Simulation summary

[r2SCAN+rVV10] half-Heusler ZrNiGe: ρ = 7.42 g/cm3, formation energy ΔEcp relative to the most competing phases = -82 meV per atom, cohesive energy of the solid = 5.85 eV per atom